compound	symmetry	system	functional	remark	result
4-layer GaSe with AbbA CaaC AccA CbbC stacking	-	sites lettered from the bottom, anions in capitals	r2SCAN+rVV10	not checked against measurements	interlayer binding energy per interface 15.02 meV/Å²; electrostatic potential jump from the vacuum below to the vacuum above 0.0 mV; out-of-plane 2D polarisation (positive upwards) 0.000 pC/m
beta-Ga2O3	C2/m	Ca on Ga's site next to interstitial H, on the Ga site with 6 O neighbours at a mean 2.00 Å, net spin 1 μB at charge +1 and 0 μB at charge 0	DD-r2SCAN	such values missed their lab check	structural relaxation energy of the q = +1 state from the atomic positions of the q = 0 state 1.22 eV; mean number of phonons emitted (Huang–Rhys factor) on relaxing in charge state +1 from the charge 0 geometry 34; effective phonon energy ħΩ in charge state +1, along the +1/0 configuration coordinate 30 meV; structural relaxation energy of the q = 0 state from the atomic positions of the q = +1 state 1.46 eV; mean number of phonons emitted (Huang–Rhys factor) on relaxing in charge state 0 from the charge +1 geometry 36; effective phonon energy ħΩ in charge state 0, along the +1/0 configuration coordinate 36 meV
HfZrO4	Pc	Al on Zr's site next to C on O's site, polar orthorhombic phase, Hf and Zr in alternate (001) planes, charge 0, spin 1/2, on the O site with 1 Hf and 2 Zr at a mean 2.11 Å, about C1 symmetry, nucleus: Al with 3 O at 1.77 to 1.85 Å and 1 C at 1.94 Å, part of the defect, 1.94 Å from the atom with the most spin	r2SCAN on HSE06 geometries	the isotropic part lacks core polarization	²⁷Al isotropic hyperfine coupling constant -54.4 MHz; b(²⁷Al) = (A∥ − A_iso)/2 1.96 MHz
solid Nd(C12H22NO2)3 (C12H22NO2 has SMILES CCC(C=C([O-])C(C)(C)C)=NCCOC)	-	molecular crystal, space group P-1, 2 formula units per primitive cell	rev-vdW-DF2	this method missed its lab check on differences between like compounds; this functional's sublimation energies depend on the pseudopotentials	Δ_subH at 298 K 184.9 kJ/mol
interstitial Na in amorphous Ti47N33O20	-	relaxed from the largest voids, mean over sites	RPBE on r2SCAN geometries	not checked against measurements; a learned potential made the glass	dissolution energy relative to bulk Na 0.82 eV
diamond cubic Si	#227	nickel–selenium complex (Ni_i–Se_Si), charge +2	r²SCAN	such values missed their lab check; one k-point can split like atoms by about 0.3 eV; the frozen core may make Si's shifts 10 to 20% too large	Si 2p EB(defective) − EB(pristine) in the initial-state picture for an atom 3.6 Å from the defect centre 0.63 eV; Si 2p EB(defective) − EB(pristine) in the initial-state picture for an atom 3.9 Å from the defect centre 0.55 eV; Si 2p EB(defective) − EB(pristine) in the initial-state picture for an atom 4.0 Å from the defect centre 0.65 eV; silicon 2p initial-state core-level shift (CLS) in binding energy with respect to the pristine crystal, for the one atom with the lower value among 2 inequivalent types 4.5 Å from the center of the defect 0.47 eV; average initial-state Si 2p core-level shift (CLS, binding-energy scale) from pristine bulk for 2 atoms in the shell 4.5 Å from the defect center, higher in value of the shell's 2 environments 0.57 eV
beta-Si3N4	P63/m	C on Si's site next to Ti on Si's site, charge -1, spin 1/2, about Cs symmetry, nucleus: Si with 4 N at 1.67 to 1.75 Å, 3.01 Å from the atom with the most spin, mean of 2 alike	HSE06	the isotropic part lacks core polarization	smallest-magnitude principal value of the ²⁹Si hyperfine tensor -16.0 MHz; intermediate-magnitude principal value of the ²⁹Si hyperfine tensor -16.4 MHz; silicon-29 hyperfine interaction along the principal axis of strongest coupling -20.4 MHz
amorphous In-Zn oxide (In:Zn = 5:1)	-	O atom (bonded to 3 In and 1 Zn; 3.00 Å from the defect) (the higher in shift of 2 such) at an O vacancy (charge +2; the missing O was bonded to 1 In and 2 Zn; nearest metals In at 2.2 Å, Zn at 2.3 Å, Zn at 2.5 Å, In at 3.2 Å and In at 3.7 Å)	r²SCAN	not checked against measurements; a learned potential made the glass; without the cell's charged background, about 0.2 eV higher per unit of positive charge; with the core hole its sign may differ	initial-state oxygen 1s core-electron binding energy minus its mean value in the film without defects 0.60 eV; O 1s binding energy shift without final-state effects, relative to the same atom in the absence of the defect 0.44 eV
the reaction Zr(CH3C(CH2)CH3)I3* → ZrI3* + CH3C(CH2)CH3* on Al-terminated D023-ZrAl3(110)	-	-	rev-vdW-DF2	this method missed its lab check; only an estimate, as no saddle converged	forward barrier Ea,fwd, referenced to the adsorbed reactant 0.97 eV
reaction Ti(CH3)2Cp2* → Ti(cyclo[CCHCHCHCH])(CH3)2(Cp)* + H* on Si-terminated C54-TiSi2(111) precovered with 8.8 Si per nm²	-	1.82 nm² cell	RPBE//rev-vdW-DF2	a pose with a barely broken bond is lower; an adsorbed state may be short-lived; the search may have missed a lower arrangement of the layer; the reactant is unbound in this method, so this means little	forward barrier Ea,fwd, referenced to the adsorbed reactant 1.14 eV
gas-phase reaction between CoH(PF3)4 and OH yielding Co(PF3)4 and H2O by abstraction	-	-	ωB97X-D3(BJ)	-	charge on Co in the first product from Hirshfeld population analysis -0.24 e; O-H distance (new bond, second product) 0.96 Å; Mayer bond order between the newly bonded O and H atoms in the second product 1.00; Hirshfeld charge of the oxygen atom in the second product -0.33 e
the gas-phase dissociative electron attachment e⁻ + WCl5(OSiMe3) → WCl4(OSiMe3)⁻ + Cl	-	-	ωB97M-V//ωB97X-D3(BJ)	not checked against measurements; far from the other functionals	0 K thermochemical threshold energy -0.90 eV
bare Ir(111)	-	band of the symmetric Ru-C stretch of CH bonded to two C and Ru (one mode per cell) at the reacting site after the step RuCp2 → Ru(C5H5)* + C5H5*, 1.0 nm² cell	rev-vdW-DF2	such values missed their lab check in r2SCAN+rVV10; the product may have lower forms	harmonic vibrational wavenumber ν̃ 309 cm⁻¹
NiSi(010) (clean surface, Pnma indexing, b = shortest axis)	-	surface Ni atom (bonded to H and 4 Si, and to B of the adsorbate; 0.2 Å above the adsorbate-free surface's top heavy atom) beside intact adsorbed BH3, coverage 0.89 per nm²	r2SCAN+rVV10	the thin slab distorts; the surface is metastable, as it has a lower form	d(Ni–H) 1.75 Å; minimum Ni–Si bond length 2.23 Å; distance from Ni to its farthest bonded Si neighbor 2.35 Å; interatomic distance of the Ni-B bond (substrate to adsorbate) 2.12 Å
monoclinic ZrO2	#14	nitrogen–magnesium complex (N_O–Mg_Zr), charge +2, at a 3-fold site of O, C1 symmetry, local vibrational mode: the 2nd highest of 2, an asymmetric O-N-O stretch	RPBE at r2SCAN's lattice	its lab check passed, but had no case like this	ω_harm 863 cm⁻¹
amorphous gallium zinc oxide with an atomic Ga:Zn ratio of 2:1	-	O atom (neighbours Ga at 1.81 Å (which has 4 O), Ga at 1.85 Å (4 O), Zn at 2.00 Å (4 O)), defect-free, quenched sample 7, 1 eV broadening, energy scale calibrated to ZnO's measured peak	r2SCAN with a full core hole	not checked against measurements; a learned potential made the glass	X-ray absorption cross-section σ at O K-edge peak 1 of 2 1.13 Mb; X-ray absorption cross-section σ at the 2nd of 2 O K-edge peaks 0.36 Mb
bare TiC(100) surface	-	ordered monolayer of the carboxylic acid C5H10O2 (R-COOH → RCOO* + ½ H2, R = butyl), 3.57 molecules per nm², 1 per cell	rev-vdW-DF2	this kind of calculation missed its lab check	monolayer thickness (top atom of the uncoated surface to top atom of the molecules, excluding H) 5.4 Å
sapphire (Al2O3)	-	carbon at the oxygen position (C_O), neutral, 2 unpaired electrons, 1e20 defects/cm³, averaged over directions	HSE06 (partly with r2SCAN force constants) + T-matrix and Boltzmann transport	the same calculation in r2SCAN missed its lab check; leaves out scattering by the defect's spin or reorientation	lattice thermal conductivity reduction at room temperature 6.1 %; additional thermal resistivity at room temperature 1.7 m K/kW
low-density amorphous SiO2	-	reaction Si-O + NH3 → Si-NH2 + H-O of one molecule with one Si-O bond, at one 1.63 Å bond picked as typical, with the attacked Si bonded to 4 O, and the leaving O to 2 Si at an angle of 127° to the bond	rev-vdW-DF2 on r2SCAN+rVV10 geometries	the same calculation in r2SCAN+rVV10 missed its lab check on reaction energies; the glass is a bond-switching model	product-state energy with the free molecule plus empty glass as the zero of energy (negative = more stable) 0.95 eV
bare monoclinic HfO2(001)	-	C atom (bonded to 3 H and Ga, and to Hf of the surface) of intact adsorbed GaMe3, coverage 0.95 per nm²	HSE06 ΔSCF on r2SCAN+rVV10 geometries	its lab check passed, but had no case like this; the surface is metastable, as it has a lower form	binding energy Eb of the carbon 1s level with respect to the vacuum level of the surface without adsorbates (calibrated to one measured line) 289.02 eV
InAs (F-43m) with Sn on 3.12% of the As sites (5.6×10²⁰ cm⁻³)	-	periodic array of neutral dopants, at the undoped r2SCAN+rVV10 lattice, no spin-orbit coupling	HSE06 on r2SCAN geometries	not checked against measurements	hole Fermi energy (Ev − EF) with the acceptors replaced by host atoms and their holes compensated by jellium 0.193 eV
amorphous multicomponent oxide with In, Ga and Zn cations in a mole ratio of 3:1:1	-	Zn atom (bonded to 4 O; 2.42 Å from the defect) at an O vacancy with one H 2.7 Å away (charge -1; as H on metal; the missing O was bonded to 4 In; the metals nearest to the vacant site are In at 1.9 Å, In at 2.3 Å, In at 2.6 Å, In at 2.7 Å and In at 2.8 Å)	r²SCAN	such values missed their lab check; a learned potential made the glass; it may ionize in a larger cell; metals trap two of the electrons, and in HSE06 such forms are almost never as stable as charge +1	⁶⁷Zn quadrupolar coupling constant C_Q -17.5 MHz; EFG asymmetry parameter η 0.17
the reaction N2O* → N2* + O* on Ru(0001) precovered with 2.9 CH2CHCH2 per nm²	-	1.02 nm² cell	optB88-vdW//rev-vdW-DF2	not checked against measurements	reaction energy with each species adsorbed separately -2.77 eV
amorphous In-Ga-Zn oxide (In:Ga:Zn = 1:4:1)	-	Ga atom (bonded to 5 O; 3.89 Å from the defect) at an O vacancy holding two H (charge 0; as two H on metals; the missing O was bonded to 1 In, 1 Ga and 2 Zn; nearest metals Zn at 1.9 Å, Zn at 2.0 Å, In at 2.2 Å, Ga at 2.3 Å and Ga at 3.6 Å)	r²SCAN	not checked against measurements; a learned potential made the glass; includes a lasting rearrangement of the glass; with the core hole its sign may differ	initial-state gallium 1s core-electron binding energy minus its mean value in the film without defects 0.36 eV; Ga 1s binding energy shift without final-state effects, relative to the same atom in the absence of the defect 0.23 eV